Simulation summary

the reaction N(CH3)3* → CH3N(CH2)CH3* + H* on Al/Sc-terminated Al3Sc(111) / harmonic transition-state theory on RPBE//rev-vdW-DF2 / base-10 logarithm of the forward reaction rate constant in s⁻¹ at 200 °C -0.2 / base-10 logarithm of the forward reaction rate constant in s⁻¹ at 300 °C 2.1 / base-10 logarithm of the forward reaction rate constant in s⁻¹ at 400 °C 3.7 / common logarithm of the rate constant of the back reaction in s⁻¹ per site, at 300 °C and unit coverages 3.3 / log₁₀ of the surface reaction probability per collision from the gas phase at 300 °C -13.2
SiCl3N(CH3)2(ads) → SiCl2N(CH3)2(ads) + Cl(ads) on hexagonal MoSi2(10-11) (Si termination) / harmonic transition-state theory on r²SCAN+rVV10//rev-vdW-DF2 (remark: the same calculation in rev-vdW-DF2 missed its lab check on barriers; the saddle is mainly another motion than the bond's breaking) / base-10 logarithm of the forward reaction rate constant in s⁻¹ at 200 °C 3.0 / base-10 logarithm of the forward reaction rate constant in s⁻¹ at 300 °C 4.4 / base-10 logarithm of the forward reaction rate constant in s⁻¹ at 400 °C 5.4 / common logarithm of the rate constant of the back reaction in s⁻¹ per site, at 300 °C and unit coverages -5.0 / log₁₀ of the surface reaction probability per collision from the gas phase at 300 °C -7.5